Simulation summary

BEEF-vdW on rescaled rev-vdW-DF2 geometries predicts that interstitial C in the subsurface region of the Si-terminated MnP-type RhSi(011) surface (cell axes with b < a < c, 1.3 C/nm², most stable site within the top 2.15 Å) (remark: the same calculation in rev-vdW-DF2 missed its lab check on pure metals) has a C absorption energy relative to CH$_{4}$(g) − 2 H$_{2}$(g) (negative if exothermic) of 3.91 eV and an energy referenced to carbon adsorbed on the surface of 1.00 eV. ωB97M-V without VV10//ωB97X-D3(BJ) gives gaseous YCl3(NMe3) (name: trichloro(trimethylamine)yttrium) (remark: not checked against measurements) a mean static electronic polarisability of 18.5 Å³. HSE06 hybrid DFT predicts that Re on Ga's site in wurtzite GaN (P63mc) (charge +2, spin 1, about C3v symmetry, nucleus: Ga with 4 N at 1.92 to 2.02 Å, 3.25 Å from the atom with the most spin, mean of 6 alike) has a C$_{Q}$(⁶⁹Ga) of 28.5 MHz, an EFG asymmetry parameter η of 0.21, a spin-up minus spin-down electron count in the atom's Voronoi cell of 0.014 electrons, a l = 0 projected spin population in the atom's PAW sphere of 0.004 electrons, a p-projected spin magnetization within the atom's PAW sphere of 0.010 electrons and a d contribution to the site's PAW-sphere spin magnetisation of 0.001 electrons. PBEsol on r2SCAN geometries gives H on O's site (1.3 Å outside the electrode's outer plane; nearest its centre are H at 0.0 Å, W at 1.9 Å and W at 2.0 Å) in a stack of amorphous HfO$_{2}$ sandwiched between W(110) electrodes with 6.2 additional O atoms/nm² (remark: atoms' shifts narrowly missed their lab check; one small model of the interface; the stack has a lower, rebuilt form) an initial-state W 4f binding energy shift due to the defect, for a single atom 1.9 Å from the defect centre of -0.24 eV, an initial-state W 4f binding energy shift due to the defect, for a single atom 2.0 Å from the defect centre of -0.23 eV, an initial-state Hf 4f binding energy shift due to the defect, for a single atom 2.2 Å from the defect centre of 0.11 eV, an initial-state O 1s binding energy shift due to the defect, for a single atom 2.5 Å from the defect centre of 0.16 eV, an initial-state O 1s binding energy shift due to the defect, for a single atom 2.6 Å from the defect centre of 0.09 eV and a defect-induced O 1s BE shift without final-state effects (one atom 2.7 Å from the defect center, lower signed value of the 2 site types there) of 0.09 eV. r2SCAN meta-GGA predicts that interstitial hydrogen close to the interface between Al$_{2}$O$_{3}$ and Al$_{0.25}$Ga$_{0.75}$N(0001) (5.0 Å into the Al0.25Ga0.75N from interface 2, the N face, (000-1), of Al0.25Ga0.75N against Al2O3, bonded to 1 N at charge +1, bonded to 1 Al + 2 Ga at charge -1, Fermi level at the VBM of Al0.25Ga0.75N, against H2 molecules) (remark: one site in one model; not checked against measurements) has a formation energy, charge state +1 of -0.32 eV, a formation energy, charge state 0 of 2.89 eV and a formation energy, charge state -1 of 4.44 eV. transition-state theory on r2SCAN+rVV10 predicts that a single W adatom on Ni-substituted Cu(100) (Ni in 1/4 of the top layer) (remark: not checked against measurements; a lower route may have been missed; probably depends on the cell's size; functionals disagree on its spin; the added element's arrangement is assumed; the prefactor is assumed, and may be tenfold off) has an adatom-surface atom exchange rate per path at 25 °C of 11000 s⁻¹, an adatom-surface atom exchange rate per path at 100 °C of 580000 s⁻¹, an adatom-surface atom exchange rate per path at 250 °C of 5.3e+07 s⁻¹ and an adatom-surface atom exchange rate per path at 400 °C of 6.4e+08 s⁻¹. HSE06 hybrid DFT predicts that the F$_{i}$–Si$_{C}$ complex in 4H-SiC (at the h site of C, total magnetic moment 0 μ_B for q = +1 and 1 μ_B for q = 0, metastable configuration for q = +1) (remark: one charge is never the lowest (negative U)) has a total mass-weighted distortion ΔQ (+1/0) of 5.59 amu^½ Å and a max. atomic displacement, +1/0 of 0.93 Å. LAK on r2SCAN geometries gives an O atom (bonded to 2 In and 1 Zn; 2.79 Å from the defect) at an O vacancy holding two H (charge 0; as two H on metals; the missing O was bonded to 3 In and 1 Zn; nearest metals In at 2.1 Å, In at 2.1 Å, Zn at 2.3 Å, In at 2.5 Å and Zn at 2.9 Å) in amorphous phase of In-Ga-Zn-O with 3:1:1 cation stoichiometry (remark: such values missed their lab check; a learned potential made the glass) a ¹⁷O NMR quadrupolar coupling parameter C_Q of 4.28 MHz. r2SCAN+rVV10//rev-vdW-DF2 gives the reaction SiF2N(CH3)2* → N(CH3)2* + SiF2* on Co/Si-terminated CoSi2(110) (remark: the same calculation in rev-vdW-DF2 missed its lab check; the saddle has no imaginary mode on a rigid slab) an activation energy (E$_{a}$) relative to the adsorbed reactant state of 0.80 eV. HSE06 hybrid DFT gives the C$_{N}$–C$_{N}$ complex in wurtzite AlN (lowest-energy configuration for each charge state) (remark: not checked against measurements) a (0/1-) charge transition level above the VBM of 1.81 eV, a pressure coefficient of the (0/-1) transition level relative to the valence band maximum of 15 meV/GPa and a ∂(E$_{CBM}$ − ε(0/-1))/∂P of 29 meV/GPa. HSE06 on r2SCAN+rVV10 geometries predicts that antipolar orthorhombic (Pbca) ZrO2 with Al on 6.25% of the cation sites and compensating vacancies on 1.56% of the O sites, with the dopants filling adjacent cation planes in turn, normal to the polar phase's b axis (stress-free, Zr30Al2O63 cell) (remark: not checked against measurements) has a relative energy with respect to the ferroelectric Pca2_1 phase of 14.4 meV per formula unit. GGA-PBEsol gives the band of the rock of CH3 bonded to Si (mixed with the motion of the slab's own bonds; 4 modes per cell) at the reacting site before the step O-H* + SiMe3(NMe2) → O-SiMe3* + HNMe2 on trimethylsilylated α-cristobalite SiO$_{2}$(101) (2.4 OSiMe3/nm², 2.4 OH/nm²) (cell covering 1.6 square nanometres) (remark: not checked against measurements; one of several forms of this termination; less sure, as it couples to atoms that were held; rough, from few k-points) a total in-plane IR intensity per cell (both components added) of 300 km/mol. optB88-vdW on rev-vdW-DF2 geometries gives an ordered monolayer of the thiol C11H25NS (R-SH → RS* + ½ H2, R = 11-aminoundecyl) on Pt(111) (clean surface) (5 molecules per square nanometre, with 1 in the computational cell) (remark: this kind of calculation missed its lab check; such changes were mostly too negative; noisy by about 0.05 eV) a ΔΦ of -2.79 eV. r2SCAN with half a core hole predicts that an O atom (neighbours Ga at 1.85 Å (which has 4 O), Zn at 1.94 Å (4 O), Zn at 2.09 Å (4 O), Zn at 2.14 Å (2 O); 2.93 Å from the defect) at an O vacancy (charge 0; the missing O was bonded to 1 Ga and 2 Zn; nearest metals Zn at 1.3 Å, Ga at 1.8 Å, Zn at 2.8 Å, Ga at 3.0 Å and Zn at 3.1 Å) in amorphous Ga-Zn-O with Ga:Zn = 2:1 (spectrum broadened by 1 eV, photon energies calibrated using the experimental ZnO peak) (remark: not checked against measurements; a learned potential made the glass; includes a lasting rearrangement of the glass) has an O K-edge XANES peak height (absolute cross section, peak 1 of 2) of 1.32 Mb and an O K-edge XANES peak height (absolute cross section, 2nd of 2 peaks) of 0.39 Mb. ωB97M-V/C-PCM//B3LYP-D4 predicts that the aqueous cleavage of the Si-O bond of Si(OH)3-OAs(OH)2 (a cluster model of arsenic-doped oxide) by F⁻ with NH4⁺ (1 M pre-complexed etchant, +3 explicit H2O, associative route) (remark: this method missed its lab check; the change with temperature is unreliable) has a base-10 logarithm of the per-bond Eyring rate in s⁻¹ at 80 °C and a pre-associated etchant concentration of 1 mol L⁻¹ of 5.6. r2SCAN on HSE06 geometries gives C on Al's site next to Y on Al's site in α-Al2O3 (R-3c) (charge 0, spin 1/2, about C1 symmetry, nucleus: O with 1 C at 1.38 Å and 3 Al at 1.95 to 2.18 Å, 1.38 Å from the atom with the most spin) (remark: in a test radical the isotropic part was over 25% off the all-electron value) an isotropic ¹⁷O HFCC of -20.9 MHz and an anisotropic ¹⁷O hyperfine coupling constant b (A∥ = a + 2b) of -13.4 MHz. RPBE on rescaled r2SCAN geometries gives Cl trapped at a vacancy of Mo in MoSi$_{2}$ (I4/mmm, no. 139) (remark: not checked against measurements) a log10 of the vacancy concentration per host atom required to trap 50% of the Cl at 100 °C of -72.4, a log10 of the vacancy concentration per host atom required to trap 50% of the Cl at 400 °C of -40.4 and a log10 of the vacancy concentration per host atom required to trap 50% of the Cl at 800 °C of -25.4. r2SCAN on HSE06 geometries predicts that Au$_{Zr}$ in m-ZrO$_{2}$ (charge -2, spin 1/2, about C1 symmetry, nucleus: O with 1 Au at 2.09 Å and 3 Zr at 2.09 to 2.24 Å, 2.09 Å from the atom with the most spin) has a ¹⁷O C$_{Q}$ of -2.97 MHz and a spin-up minus spin-down electron count in the atom's Voronoi cell of 0.079 electrons. HISS predicts that an O vacancy with 2 N in place of 2 O beside it near the interface of amorphous Al2O3 on bixbyite In2O3(001) (0.0 Å deep in bixbyite-phase In$_{2}$O$_{3}$, relative to interface 1) (remark: one site in one model; shallow levels aren't counted; involves a charge at which two N have bonded as N2 or its anion; includes a wider rearrangement of the stack; a charge that is stable in HSE06 wasn't tried in r2SCAN) has a stable charge state with the Fermi level at the valence band maximum of bixbyite In$_{2}$O$_{3}$ of 6 e. r2SCAN meta-GGA predicts that interstitial H next to interstitial H in zinc-blende GaSb (F-43m) (charge 0, C1 but nearly Cs symmetry, atom: one of the defect's two H, with 1 H as neighbours) has a largest wavenumber from the one-atom partial Hessian (rest of the lattice frozen) of 2931 cm⁻¹, an Einstein-oscillator wavenumber ν̃_E for one atom vibrating along its second-stiffest axis in an otherwise rigid lattice of 442 cm⁻¹ and an Einstein wavenumber along the softest principal axis (all other atoms fixed) of 391 cm⁻¹. HSE06 ΔSCF on r2SCAN geometries gives In$_{Cd}$ in zinc-blende CdTe (F$\bar{4}$3m, no. 216) (charge +1, atom: Te with 1 In at 2.83 Å and 3 Cd at 2.89 Å, 2.8 Å from the defect) (remark: such values missed their lab check, which had only other elements) a Te 3d core-electron binding energy shift (ΔCEBE) relative to the pristine lattice of 0.56 eV. HSE06 hybrid DFT gives polar Pca2₁ Hf$_{0.5}$Zr$_{0.5}$O$_{2}$ with cation-site fractions of 6.25% Mg and 6.25% W (zero external stress, random alloy modelled by one Hf$_{14}$Zr$_{14}$Mg$_{2}$W$_{2}$O$_{64}$ SQS) a mean static dielectric constant at fixed strain of 24.0, a static relative permittivity ε$_{r}$ along the long axis a at constant strain of 20.1, a static relative permittivity ε$_{r}$ along the b axis at constant strain of 26.1 and a κ along the polar axis c (static, fixed strain) of 25.8. r2SCAN meta-GGA predicts that the Vac$_{Se}$–O$_{Se}$ complex in 2H-WSe$_{2}$ (2H polytype, at the measured lattice, charge 0, C3v symmetry, local vibrational mode: the highest of 2) has a harm. freq. of 570 cm⁻¹ and a harmonic vibrational frequency with ¹⁸O substituted for ¹⁶O at the defect O atom of 540 cm⁻¹. r2SCAN-D4/SMD//B3LYP-D4 gives HF-mediated Si–O bond scission in the SiO$_{2}$ model cluster SiF$_{3}$-OSi(OH)$_{3}$ in water (no extra explicit waters, [etchant] = 1 mol/L, by an associative mechanism) (remark: this method missed its lab check; the change with temperature is unreliable) a log10 of the per-bond transition state theory rate in s⁻¹ at 80 °C in 1 M etchant of -1.6. r2SCAN+rVV10 on rev-vdW-DF2 geometries predicts that an ordered monolayer of the phosphonic acid C6H6F9O3P (R-PO(OH)2 → RPO3H* + ½ H2, R = 1H,1H,2H,2H-perfluorohexyl) on Co(0001) (clean surface) (3.17 molecules per square nanometre, with 1 in the computational cell) (remark: not checked against measurements) has a grafting energy per molecule from the vapour onto the ungrafted surface (favourable when negative) of -2.21 eV and a substrate workfunction (WF) before SAM deposition of 5.14 eV. LDA + Kubo-Greenwood on PBEsol geometries gives randomly placed F atoms on Mo sites in Mo (Im$\bar{3}$m, no. 229) (mean over directions with stationary atoms, 3.0 defects for every 100 sites of the host lattice) (remark: many defects may have changed form on relaxing) a ρ$_{0}$ of 27.9 uOhm cm and a ratio of residual resistivity ρ$_{0}$ to defect content of 9.3 μΩ cm per % of sites. r2SCAN meta-GGA gives the 12 O atoms (those within 4 Å of the defect) at an O vacancy (charge +2; the missing O was bonded to 1 In and 2 Ga; nearest metals In at 2.2 Å, Ga at 2.4 Å, Ga at 2.8 Å, In at 2.9 Å and In at 3.4 Å) in amorphous In-Ga oxide (In:Ga = 1:1) (remark: not checked against measurements; a learned potential made the glass; includes a lasting rearrangement of the glass; without the cell's charged background, about 0.2 eV higher per unit of positive charge) an initial-state contribution to the mean oxygen 1s binding-energy shift from the same atoms in the absence of the defect of 0.20 eV. PBE0-D3(BJ)//ωB97X-D3(BJ) predicts that the gas-phase dissociative ionization e⁻ + HfEt(NMe2)2 → HfEt(NMe2) + NMe2⁺ (rearranged) + 2 e⁻ (remark: not checked against measurements; the spin-orbit correction may lower a closed shell slightly too much) has a thermochemical threshold at 0 K of 9.77 eV. r2SCAN on HSE06 geometries gives the Lu$_{Hf}$–F$_{O}$ complex in monoclinic HfO$_{2}$ (P2$_{1}$/c, no. 14) (charge -1, spin 1/2, on the O site with 3 Hf at a mean 2.08 Å, about C1 symmetry, nucleus: Hf with 6 O at 2.07 to 2.28 Å and 1 F at 2.16 Å, with the most spin) a spin-up minus spin-down electron count in the atom's Voronoi cell of 0.264 electrons. r2SCAN+rVV10 gives the reaction AsH2C(CH3)3(g) + Cl* → AsHC(CH3)3* + HCl(g) (exchange with a surface group; the molecule's H atom bonds to the surface group's Cl atom, and the rest of the molecule stays on the surface) at a surface In atom at the trench's edge on otherwise clean (001) surface of InAs in the β2(2×4) structure (neighbouring As atom carrying H, lateral cell area 2.96 nm²) (remark: not checked against measurements; a lower path may exist; the saddle may be that of another motion) an activation barrier relative to the adsorbed state of 1.34 eV, a transition state energy with respect to the isolated reactants of 0.29 eV, a reverse barrier from the adsorbed products of 0.03 eV and an energetic span δE, max(E$_{j}$ − E$_{i}$) with state j after state i, desorption included of 1.91 eV. optB86b-vdW on r2SCAN geometries gives Bi migration by the vacancy mechanism in TiC (Fm-3m) (on C's site, paired with a vacancy of C) (remark: not checked against measurements) a vacancy–solute binding energy, positive for attraction of 0.16 eV. r2SCAN molecular dynamics predicts that one impact of a neutral 25 eV H atom on free monolayer of h-BN (incident along the normal, aimed at a point 0.1 Å from the highest B atom, on a line that passes 0.10 Å from B at the top and 1.38 Å from N at the top, slab at 0 K, depths below the host's highest atom, negative above it) (remark: one trajectory, not a mean) has an increase in potential energy at t = 5.7 fs of 1.10 eV, an increase in potential energy at t = 6.7 fs of 0.80 eV, an increase in potential energy at t = 7.8 fs of 1.21 eV, an increase in potential energy at t = 49.2 fs of 2.21 eV and an increase in potential energy at t = 131.7 fs of 2.85 eV.